Computed values

When bromine substituting for arsenic in ZB GaAs (in the growth that favours it most, with chemical potentials relative to the elements of -1.31 eV for Br and -0.9 eV for As) is calculated with r2SCAN with HSE06 band edges (remark: not converged with the cell's size; not checked against measurements), the ΔE_f(q = +1) with the Fermi energy at the VBM is 1.51 eV.

We ran DFT-HSE06 on an interstitial manganese atom in beta-Si3N4 in P63/m, no. 176 (with the pure elements as reservoirs) (remark: a lower state may be missing; a hybrid suits this metal reservoir poorly; not checked against measurements) and found that its ΔE_f(q = -3) with the Fermi energy at the VBM is 19.93 eV.

We ran r2SCAN with HSE06 band edges on an interstitial silicon atom in ordered Hf0.5Zr0.5O2 in P-1, no. 2 (an ordered alloy, in the growth that favours it most, with chemical potentials relative to the elements of -0.02 eV for Si) (remark: a lower state may be missing; not checked against measurements) and found that its ΔE_f(q = +2) with the Fermi energy at the VBM is -3.38 eV, its ΔE_f(q = +1) with the Fermi energy at the VBM is 1.06 eV and its ΔE_f(q = 0) with the Fermi energy at the VBM is 5.06 eV.

When interstitial N in MgAl2O4 spinel in Fd-3m (with the pure elements as reservoirs) is calculated with DFT-HSE06 (remark: a lower state may be missing; not checked against measurements), the ΔE_f(q = -3) with the Fermi energy at the VBM is 21.54 eV.

We ran r2SCAN with HSE06 band edges on carbon substituting for tantalum in orthorhombic Ta3N5 (on the 8f site with 6 N neighbours at a mean 2.09 Å, with chemical potentials relative to the elements of 0 eV for C and -1.68 eV for Ta) (remark: not checked against measurements) and found that its ΔE_f(q = +3) with the Fermi energy at the VBM is 2.59 eV, its ΔE_f(q = +2) with the Fermi energy at the VBM is 4.33 eV, its ΔE_f(q = +1) with the Fermi energy at the VBM is 5.07 eV, its ΔE_f(q = -1) with the Fermi energy at the VBM is 6.04 eV and its ΔH_f (E_F = E_VBM + E_g/2) is 4.90 eV.

We ran r2SCAN with HSE06 band edges on selenium substituting for oxygen in baddeleyite (ZrO2) (on the 4e site with 3 Zr + 1 O neighbours at a mean 2.21 Å, in the growth that favours it most, with chemical potentials relative to the elements of -1.51 eV for Se and -4.76 eV for O) (remark: not checked against measurements) and found that its ΔE_f(q = +3) with the Fermi energy at the VBM is -2.87 eV, its ΔE_f(q = +2) with the Fermi energy at the VBM is -1.47 eV, its ΔE_f(q = +1) with the Fermi energy at the VBM is 1.05 eV, its ΔE_f(q = 0) with the Fermi energy at the VBM is 3.06 eV, its ΔE_f(q = -1) with the Fermi energy at the VBM is 8.43 eV and its ΔE_f(q = -2) with the Fermi energy at the VBM is 13.40 eV.

We ran r2SCAN+rVV10 with HSE06 band edges on Pt on W's site in 2H-WSe2 in P63/mmc (in the growth that favours it most, with chemical potentials relative to the elements of -1.33 eV for Pt and -1.83 eV for W) (remark: the defect may not keep this charge in a larger cell; not checked against measurements) and found that its ΔE_f(q = -3) with the Fermi energy at the VBM is 7.25 eV and its ΔE_f(q = -4) with the Fermi energy at the VBM is 9.18 eV.

When B on Y's site in cubic Y2O3 in Ia-3 (on the 8a site with 6 O neighbours at a mean 2.28 Å, in the growth that favours it most, with chemical potentials relative to the elements of -5.54 eV for B and -8.04 eV for Y) is calculated with r2SCAN with HSE06 band edges (remark: not checked against measurements), the ΔE_f(q = +3) with the Fermi energy at the VBM is 0.70 eV, the ΔE_f(q = +2) with the Fermi energy at the VBM is 1.58 eV, the ΔE_f(q = 0) with the Fermi energy at the VBM is 3.06 eV and the ΔH_f (E_F = E_VBM + E_g/2) is 3.06 eV.

We ran r2SCAN with HSE06 band edges on interstitial Ta in BN in F-43m (in the growth that favours it most, with chemical potentials relative to the elements of -0.92 eV for Ta) (remark: a lower state may be missing; not converged with the cell's size; not checked against measurements) and found that its ΔE_f(q = +1) with the Fermi energy at the VBM is 17.43 eV, its ΔE_f(q = 0) with the Fermi energy at the VBM is 21.85 eV, its ΔE_f(q = -1) with the Fermi energy at the VBM is 26.00 eV and its ΔH_f (E_F = E_VBM + E_g/2) is 20.32 eV.

We ran r2SCAN with HSE06 band edges on Fe on C's site in 4H-SiC in P63mc (on the 2a site with 4 Si neighbours at a mean 1.89 Å, in the growth that favours it most, with chemical potentials relative to the elements of -0.17 eV for Fe and -0.22 eV for C) (remark: an unsure finite-size correction; not checked against measurements) and found that its ΔE_f(q = +3) with the Fermi energy at the VBM is 2.52 eV.

We ran r2SCAN with HSE06 band edges on beryllium substituting for aluminum in corundum (Al2O3) (in the growth that favours it most, with chemical potentials relative to the elements of -4.98 eV for Be and -6.62 eV for Al) (remark: not checked against measurements) and found that its ΔE_f(q = +3) with the Fermi energy at the VBM is 1.92 eV, its ΔE_f(q = +1) with the Fermi energy at the VBM is 2.37 eV, its ΔE_f(q = -1) with the Fermi energy at the VBM is 4.33 eV and its ΔH_f (E_F = E_VBM + E_g/2) is 0.27 eV.

When a substitutional copper atom in cubic diamond (C) (in the growth that favours it most, with chemical potentials relative to the elements of 0 eV for Cu and 0.12 eV for C) is calculated with r2SCAN with HSE06 band edges (remark: not converged with the cell's size; not checked against measurements), the ΔE_f(q = +2) with the Fermi energy at the VBM is 7.91 eV, the ΔE_f(q = +1) with the Fermi energy at the VBM is 8.19 eV, the ΔE_f(q = 0) with the Fermi energy at the VBM is 9.26 eV, the ΔE_f(q = -1) with the Fermi energy at the VBM is 12.15 eV, the ΔE_f(q = -2) with the Fermi energy at the VBM is 16.30 eV and the ΔH_f (E_F = E_VBM + E_g/2) is 9.26 eV.

When interstitial Al in HfSiO4 in I41/amd (with the pure elements as reservoirs) is calculated with DFT-HSE06 (remark: a lower state may be missing; the guest may have taken a host atom's site; not checked against measurements), the ΔE_f(q = -1) with the Fermi energy at the VBM is 11.31 eV and the ΔE_f(q = -3) with the Fermi energy at the VBM is 24.51 eV.

When Y on Pb's site in tetragonal PbTiO3 in P4mm (in the growth that favours it most, with chemical potentials relative to the elements of -6 eV for Y and 0 eV for Pb) is calculated with r2SCAN with HSE06 band edges (remark: not checked against measurements), the ΔE_f(q = +1) with the Fermi energy at the VBM is -1.62 eV, the ΔE_f(q = 0) with the Fermi energy at the VBM is 1.34 eV and the ΔH_f (E_F = E_VBM + E_g/2) is -0.10 eV.

When aluminum substituting for tantalum in B-Ta2O5 in C2/c, no. 15 (in the growth that favours it most, with chemical potentials relative to the elements of -6.78 eV for Al and -8.07 eV for Ta) is calculated with r2SCAN with HSE06 band edges (remark: not checked against measurements), the ΔE_f(q = 0) with the Fermi energy at the VBM is 4.13 eV, the ΔE_f(q = -1) with the Fermi energy at the VBM is 5.02 eV, the ΔE_f(q = -2) with the Fermi energy at the VBM is 6.28 eV and the ΔH_f (E_F = E_VBM + E_g/2) is 1.54 eV.

We ran r2SCAN with HSE06 band edges on Ag on Sc's site in ScAl7N8 in Cm (an ordered alloy, in the growth that favours it most, with chemical potentials relative to the elements of 0 eV for Ag and -3.33 eV for Sc) (remark: the host itself is unstable; the chemical potentials are unsure; an unsure finite-size correction; not checked against measurements) and found that its ΔE_f(q = +4) with the Fermi energy at the VBM is 3.60 eV and its ΔE_f(q = -3) with the Fermi energy at the VBM is 16.13 eV.